Simulation summary

crystal  symmetry  case  theory  work function [eV]
tetragonal Al2Ta3(100)  P4/mbm, No. 127  d_slab = 13.8 Å  DFT-HSE06  4.31
orthorhombic AgLaZn2(001)  Pnma, No. 62  d_slab = 15.3 Å  DFT-HSE06  2.81
HfRuSb  F-43m  (110) surface, 8.8 Å film  TM  4.04
monoclinic AuPt2Zn6(100)  C2/m, No. 12  d_slab = 8.1 Å  DFT-PBEsol  4.50
CV3  -  (100)-cut slab, approximately 8 Å thick, with W on the outermost V sites  DFT-HSE06  4.83
Ca5PdAu4  -  (110) film, about 8 Å thick, with Ag for the outermost Au  DFT-HSE06  2.95
Mg4In3Ga  P4/mmm  (110) surface, 4.5 Å film  DFT (LDA)  4.05
Pd8PtSn2  -  (001)-cut slab, about 12 Å thick, orientation given in the ordered crystal's axes, with gold in place of the outermost palladium  DFT-PBEsol  4.82